Computed values

crystal & space group & method & remark & formation energy from the elements [eV/atom] \\
\hline
LaAuO2 & P-6m2 & SevenNet-0 (machine-learned potential) & doubtful: it relaxed to a cell whose proportions differ from the given one's by over 8% & -1.8 \\